tungstenite (tungsten(IV) sulfide) [P6_3/mmc, No. 194], Hf incorporated on the W sublattice by DD-RSH-CAM (remark: spin-orbit coupling matters here, and is left out; less sure for a partly filled d or f shell) => transition level above valence band (0/-1) 0.27 eV, transition level below conduction band (0/-1) 1.35 eV, transition level above valence band (-1/-2) 0.79 eV, transition level below conduction band (-1/-2) 0.83 eV
Mn at the Rh Σ3 (112)[1-10] symmetric tilt GB (fcc), on a Rh site at a distance of 3.6 Å from the grain boundary plane, 1 solute atom per 0.71 nm² of boundary by DFT-r2SCAN (remark: this method missed its lab check) => segregation energy from a substitutional site in bulk Rh (negative if bound) -0.04 eV
first transition state in the aqueous cleavage of the Si-N bond of Si(OH)-NH at a corner of the cage Si4(NH)6, whose other corners bear H (a cluster model of silicon nitride) by water (helped by H3PO4), 3 further explicit waters, etchant at 1 mol/L, associative path; at this point: Si-O forms by B3LYP-D4/C-PCM => Si-N distance (bond to the leaving group) 1.734 Å, magnitude of the imaginary frequency 86 cm-1, Si-O distance (forming bond) 2.559 Å, angle between the forming bond and the bond to the leaving group 87 degrees
the gas-phase dissociation Mo(NtBu)(NH2)2⁺ → Mo(NtBu)(NH2)⁺ + NH2 by ωB97M-V//ωB97X-D3(BJ) (remark: not checked against measurements) => dissociation energy at 0 K 3.92 eV
amorphous In-Ga-Zn oxide (In:Ga:Zn = 1:3:2), O atom (bonded to 2 In, 1 Ga and 1 Zn; 3.35 Å from the defect) at interstitial H (charge -1; as a hydroxyl; nearest metals Zn at 2.6 Å, Ga at 2.6 Å, Ga at 2.7 Å, In at 3.3 Å and In at 3.3 Å) by HSE06 on r2SCAN geometries (remark: such values missed their lab check; a learned potential made the glass; metals trap two of the electrons, and in HSE06 such forms are almost never as stable as charge +1) => quadrupole coupling C_Q of ¹⁷O 4.26 MHz
reaction Al(CH3)2* + RhF6* → Al(CH3)2F* + RhF5* on the Al/Rh-terminated RhAl(110) surface by rev-vdW-DF2 (remark: this method puts whole depositions too far uphill) => reaction energy (each species adsorbed separately) -4.16 eV
CH3C(C)N* → CH3CC* + N* on Co(0001) by RPBE//rev-vdW-DF2 => activation barrier from the adsorbed reactant 0.94 eV
gaseous B(NMe2)2(OH) by PBE0-D3(BJ) => shortest B-N distance (centre to ligand) 1.421 Å, longest B-N distance (centre to ligand) 1.432 Å, B-O distance (centre to ligand) 1.388 Å, intrinsic atomic orbital charge on the central B 0.49 e, Bader charge on the central B 2.29 e
tetragonal (P42/nmc) Hf0.5Zr0.5O2 with Ca on 3.12% of the cation sites and compensating vacancies on 1.56% of the O sites, clamped to the polar phase's (111) plane at -2% biaxial strain, in its own lowest orientation, one quasi-random Zr16Hf15CaO63 cell by r2SCAN+rVV10 (remark: the tetragonal cell is distorted, and is tetragonal only on average) => density 8.105 g/cm³, effective polar phonon frequency 273 cm-1
3L InSe (AbbA BccB CaaC), site letters run upward, anions uppercase, external field D/ε0 measured along the upward normal, nuclei fixed, step = V_above − V_below in vacuum once the external field's own potential is taken out by HSE06 on r2SCAN+rVV10 geometries (remark: not checked against measurements) => electrostatic potential step at -2 V/nm -4288.8 mV, electrostatic potential step at 0 V/nm 1.4 mV, electrostatic potential step at 2 V/nm 4291.5 mV
hcp elemental ruthenium [P6_3/mmc, No. 194], Nb-vacancy complex, most stable configuration on the diffusion path by RPBE (remark: a rival form or path lies close; the same calculation in PBEsol missed its lab check) => lowest principal value of the elastic dipole (positive if it expands the crystal) -2.7 eV, middle principal value of the elastic dipole (positive if it expands the crystal) -0.9 eV, highest principal value of the elastic dipole (positive if it expands the crystal) 2.5 eV
step MoCl4* + Si* → MoCl3* + SiCl* on the Si-terminated (112) facet of the tetragonal phase of MoSi2 by r2SCAN+rVV10//rev-vdW-DF2 (remark: the same calculation in rev-vdW-DF2 missed its lab check; the surface itself rearranges) => activation barrier from the separately adsorbed reactants 0.97 eV
a-GaZnO (Ga:Zn = 2:1), O atom (bonded to 2 Ga and 2 Zn at 1.86 to 2.13 Å), quenched sample no. 1, free of defects by r2SCAN with semicore states (remark: such values missed their lab check; a learned potential made the glass) => quadrupole coupling C_Q of ¹⁷O -1.82 MHz
polar orthorhombic Hf0.5Zr0.5O2 (space group 29) with cation-site La at 12.5% and compensating O vacancies on 3.12% of the O sublattice, (111) film, 0% biaxial strain, one Hf14Zr14La4O62 SQS by r2SCAN+rVV10 => mean Born effective charge of La 4.26 e, mean Born effective charge of Hf 5.25 e, mean Born effective charge of Zr 5.24 e, mean Born effective charge of O -2.64 e
amorphous mixed oxide of indium, gallium and zinc in the atomic proportions 2:1:2, hydroxyl's O at interstitial H (charge +1) by HSE06 ΔSCF on r2SCAN geometries (remark: a learned potential made the glass; without the cell's charged background, about 0.2 eV higher per unit of positive charge; some sites aren't minima in HSE06; some sites include a lasting rearrangement of the glass) => core-level O 1s binding-energy shift (relative to its element's mean in the defect-free film, mean over 14 sites) 1.46 eV, core-level O 1s binding-energy shift (relative to its element's mean in the defect-free film, lowest of 14 sites) 0.79 eV, core-level O 1s binding-energy shift (relative to its element's mean in the defect-free film, highest of 14 sites) 2.48 eV, core-level O 1s binding-energy shift (relative to its element's mean in the defect-free film, mean over the 3 sites where it's bonded to 2 In and 1 Zn) 1.10 eV, core-level O 1s binding-energy shift (relative to its element's mean in the defect-free film, mean over the 3 sites where it's bonded to 1 In and 1 Zn) 1.21 eV
Si(100)-(2×1) with H-Si-Si-H surface dimers (one H per dimer atom), reaction Ru(dmbd)(CO)3 → Ru(dmbd)(CO)2* + CO (Ru(dmbd)(CO)3 = tricarbonyl(2,3-dimethylbutadiene)ruthenium), simulation cell cross-section 1.18 nm² by rev-vdW-DF2//r2SCAN+rVV10 (remark: not checked against measurements) => reaction energy (from the separated reactants to the adsorbed products) 0.37 eV, reaction energy (from the separated reactants to the separated products) 0.54 eV, desorption energy of the gaseous product 0.17 eV
ZB indium monophosphide, Re incorporated on the In sublattice, charge state q = 0 by DFT-r2SCAN => distance from Re to P (the 4 nearest P) 2.31 Å, stretching force constant between Re and P (the 4 nearest P) 10.4 eV/Å²
dissociative electron capture by OsBr to give Os + Br⁻ in the gas phase by r2SCAN-D4//ωB97X-D3(BJ) (remark: not checked against measurements; includes a large, rough spin-orbit shift) => thermochemical threshold energy at 0 K 0.08 eV
amorphous InGaZnO4, O atom (bonded to 2 In, 1 Ga and 1 Zn; 3.46 Å from the defect) at an O vacancy holding one H (charge +1; as H on metal; the missing O was bonded to 2 In, 1 Ga and 1 Zn; nearest metals Ga at 2.0 Å, In at 2.3 Å, Zn at 2.3 Å, In at 2.4 Å and Zn at 3.3 Å) by DFT-r2SCAN (remark: not checked against measurements; a learned potential made the glass; without the cell's charged background, about 0.2 eV higher per unit of positive charge; with the core hole its sign may differ) => initial-state O 1s binding-energy shift (relative to its element's mean in the defect-free film) 0.76 eV, initial-state O 1s binding-energy shift (relative to the same atom without the defect) 0.14 eV
amorphous In-Ga-Zn oxide (In:Ga:Zn = 1:4:1), O atom (bonded to 3 Ga and 1 Zn at 1.87 to 2.46 Å), defect-free, quenched sample 1 by r2SCAN with semicore states (remark: such values missed their lab check; a learned potential made the glass) => quadrupole coupling C_Q of ¹⁷O 3.21 MHz
L12 Al3Sc(111) / one sheet of graphene / L12 Al3Sc(111) junction, listed from the bottom up, matched at 3:16:3 surface cells, strained by up to 0.9%, each crystal's close-packed rows turned from the last one's by 30° then 30°, the two leads aligned, taking the sheet's zigzag rows by vdW-DF-cx (remark: the same calculation in r2SCAN missed its lab check; an idealized interface) => work of adhesion (between the graphene and the upper Al3Sc) 0.38 J/m²
adsorbed layer of CO on Si-terminated MnP-type RhSi(011), indexed with b < a < c, cell cross-section 1.58 nm^2 by rev-vdW-DF2 (remark: at best metastable in rev-vdW-DF2) => work function (12.6 per nm²) 5.11 eV, mean Bader charge per adsorbate (12.6 per nm²) -0.28 e
polar orthorhombic Hf0.5Zr0.5O2 (space group 29) with cation-site Sc at 6.25% and compensating O vacancies on 1.56% of the O sublattice, (111) film, -1% biaxial strain, one Hf15Zr15Sc2O63 SQS by DFT-r2SCAN (remark: not checked against measurements) => lattice constant a 5.228 Å, lattice constant b 5.030 Å, lattice constant c 5.081 Å
a-GaZnO (Ga:Zn = 1:5), O atom (bonded to 1 Ga and 3 Zn; to 1 Ga and 2 Zn without the defect; 2.72 Å from the defect) at an O vacancy holding one H (charge -1; as H on metal; the missing O was bonded to 1 Ga and 2 Zn; nearest metals Zn at 1.8 Å, Zn at 2.1 Å, Zn at 2.7 Å, Zn at 2.7 Å and Ga at 2.9 Å) by DFT-r2SCAN (remark: such values missed their lab check; a learned potential made the glass; metals trap two of the electrons, and in HSE06 such forms are almost never as stable as charge +1) => quadrupole coupling C_Q of ¹⁷O 2.48 MHz, field-gradient asymmetry η 0.30